DFT results

Mn3ZnS2Te2 (space group No. 6) / DFT-PBEsol / isotropic aggregate V_S: 1.718 km/s / θ_D from elastic constants: 201.6 K
ScLiSTe (space group No. 166) / DFT (LDA) / mean atomic volume: 21 Å3/atom
Sc3InN4 (space group No. 139), +1% uniaxial strain along [001] / DFT-r2SCAN / E(ε) − E(0): 0.960 meV/atom / uniaxial stress (tension positive): 2.791 GPa
Zr2RuRh (space group No. 225) / SG4 (remark: without LO-TO splitting) / highest Γ-point phonon frequency: 209 cm-1
Ti2SnSSe5 (space group P3m1) / DFT (LDA) / N(E) within ~0.2 eV of E_F: 0.241 states/eV per atom
Cu3Ni (space group No. 225), on the lattice of Cu3Al / DFT-HSE06 / magnetic moment: 0.0 Bohr magnetons per atom
BaSrF2 (space group No. 166), +3% biaxial strain in the (0001) plane / PET-MAD-S 1.6 (machine-learned potential) / E(ε) − E(0): 11.01 meV/atom / average in-plane stress (tensile positive): 1.970 GPa
NaLi5Cl3Br3 (space group No. 1) / r²SCAN+rVV10 (remark: doubtful) / directionally averaged hole effective mass (harmonic mean): 1.779 m_0
GaAlP2 (space group No. 166) / PET-OMAD-S (machine-learned potential) (remark: without LO-TO splitting) / highest Γ-point phonon frequency: 449 cm-1
YVO4 (space group I41/amd), +3% shear strain between [001] and [100] / MACE-MPA-0+D3(BJ) (machine-learned potential) / lowest Γ-point phonon frequency excluding acoustic modes (imaginary reported as negative): 101.5 cm-1
YScCu2O2Se2 (space group No. 99) / DFT-PBEsol / lowest Γ-point phonon frequency excluding acoustic modes (imaginary reported as negative): 53.00 cm-1
InGa3P2As2 (space group No. 6) / DFT-r2SCAN / average distance from the As site to its 4 nearest neighbors: 2.498 angstrom
LuScAu2O6 (space group P2/m), +3% biaxial strain in the (100) plane / PET-MAD-S 1.6 (machine-learned potential) / mean atomic volume: 14 Å3/atom
NbAuLi (space group No. 67), at 12 GPa / PET-OMat-S (machine-learned potential) (remark: without LO-TO splitting) / highest Γ-point phonon frequency: 506 cm-1
CdAlSbS (space group R3m) / DFT-r2SCAN / c13: 33.26 GPa / c33: 106.2 GPa / c44: 20.98 GPa / Poisson's ratio ν_H in the Hill approximation: 0.304 / isotropic aggregate V_P: 4.477 km/s / isotropic aggregate V_S: 2.375 km/s
HfTe2 (space group No. 186), at 1.5 GPa / r²SCAN+D3(BJ) (remark: without LO-TO splitting) / highest Γ-point phonon frequency: 193 cm-1